Computed values

Formula, Space group, Case, Theory, Remark, Result
NiPdFeMn, #156, "(11-20) surface plane, 5.1 Å film", PBEsol, -, density of states N(E) averaged over approximately EF ± 0.2 eV 1.036 states/eV per atom; spin polarization around the Fermi energy -10.44 %; maximum local spin moment 3.650 μB
WNb3O6, #1, "neutral vacant O site (site 1 of 2), 30-atom cell, from the pure elements", HSE06, doubtful: it includes the strain energy of another functional's geometry, energy of formation 3.99 eV
AlGa8Ni6, #148, "Zn-on-Ga substitution (6-fold site), 1 in 16", r2SCAN+rVV10, -, substitution energy E_sub 0.39 eV
InBN2, #122, "(110) surface plane, 9.5 Å film", LDA, -, valence band maximum below the vacuum level 5.34 eV
Mg8Pt4Pd2ZnIn, P2/m, -, AM05, doubtful: it includes the strain energy of another functional's geometry, ΔHf -0.59 eV atom⁻¹
BiZnMgSbN4, #7, -, HSE06, -, volume per atom 14.8 Å3/atom
Cu2GdGe2, #139, "(100) surface plane, 8.1 Å film", r2SCAN, -, density of states N(E) averaged over approximately EF ± 0.2 eV 0.435 states/eV per atom; spin polarization around the Fermi energy 29.55 %; maximum local spin moment 6.960 μB
CoRhHfSc, #216, "(110) surface plane, 6.7 Å film", HSE06, doubtful: it includes the strain energy of another functional's geometry, γ_surf 1.92 J m-2
Ga2In5As7, #1, "neutral Ga-on-In antisite (site 5 of 5), 28-atom cell", vdW-DF-cx, "doubtful: the k-points may have missed a band edge, or a crossing of bands", calculated HOMO-LUMO gap 0.046 eV
UNa2TeO7, #40, "Ca-on-Na substitution (8-fold site), 1 in 8", PET-OMat-S (machine-learned potential), -, substitution energy E_sub -3.06 eV
AgPdV2S4, #164, -, r2SCAN, -, unit cell dimension a 3.169 Å; cell length c 15.18 Å
Mg3RhPt2, P-3m1, -, optB88-vdW, doubtful: it includes the strain energy of another functional's geometry, ΔHf -0.74 eV atom⁻¹
SnPb3Te3S, #8, -, PET-MAD-S 1.6 (machine-learned potential), -, K0 26 GPa
InCrO3, R-3, -, PBEsol, -, electron band mass 0.32 mₑ
La4B2O3N2, Cm, -, PBEsol, -, calculated bandgap energy 0.00 eV
HfTiN, P3m1, "S substituting for N, 1 in 9", r2SCAN+D3(BJ)-ATM, -, density of states N(E) averaged over approximately EF ± 0.4 eV 0.617 states/eV per atom